Calculated properties

Compound; Space group; Theory; Hole mass (harmonic mean over directions) [m_e]; Energy of mixing from ZrSnS4 and HfSnS4 in the Imma structure [meV/atom]
ordered Hf₀.₂₅Zr₀.₇₅SnS₄; P2/m; PBEsol; 0.640; 0.095